[rVV10] TiBrI2 [Ama2]: calculated bandgap = 0.00 eV
[HSEsol] NbAl5 [R32]: near-Fermi-level density of states (DOS, window half-width ≈ 0.2 eV) = 0.178 states/eV per atom, polycrystalline shear modulus in the Voigt-Reuss-Hill approximation = 92.89 GPa, VRH Young's modulus = 220.1 GPa, single-crystal elastic constant C11 = 209.3 GPa, single-crystal elastic constant C12 = 50.76 GPa, single-crystal elastic constant C13 = 61.76 GPa
[BLYP] MgTaPd6 [P4/mmm]: near-Fermi-level density of states (DOS, window half-width ≈ 0.2 eV) = 0.442 states/eV per atom
[r²SCAN+D3(BJ)-ATM] BaOsF6 [R-3m], at 10 GPa: total magnetic moment per atom = 0.25 μB per atom